{"formula": "6-atom Ir nucleus on low-cristobalite SiO2(101) covered with 4.9 NH2 per nm²", "case": "most favorable adsorption geometry found, cluster unreacted with the surface", "xc": "r2SCAN+rVV10", "remark": "this method missed its lab check; may include a change of the surface itself; rests on an intact structure that is metastable against reacting with the surface; the surface is metastable, as it has a lower form", "binding energy of one atom to the rest of the adsorbed cluster, relative to an isolated adatom (positive if bound) [eV]": 2.47, "dissociation energy into adsorbed 4-atom and 2-atom clusters [eV]": 3.68}
{"formula": "Fe_4 on single-layer MoS2", "case": "most favorable adsorption geometry found, cluster unreacted with the surface", "xc": "rev-vdW-DF2", "remark": "the same calculation in r2SCAN+rVV10 missed its lab check; rests on an intact structure that is metastable against reacting with the surface", "binding energy of one atom to the rest of the adsorbed cluster, relative to an isolated adatom (positive if bound) [eV]": 1.65, "dissociation energy into adsorbed 2-atom and 2-atom clusters [eV]": 1.98}
{"formula": "cluster of 6 Mg atoms on Si(111) terminated by a single H on each top Si atom", "case": "most favorable adsorption geometry found, cluster unreacted with the surface", "xc": "r2SCAN+rVV10", "remark": "this method missed its lab check; a larger cell may hold a lower, longer shape; rests on an intact structure that is metastable against reacting with the surface", "binding energy of one atom to the rest of the adsorbed cluster, relative to an isolated adatom (positive if bound) [eV]": 0.75, "dissociation energy into adsorbed 4-atom and 2-atom clusters [eV]": 1.07}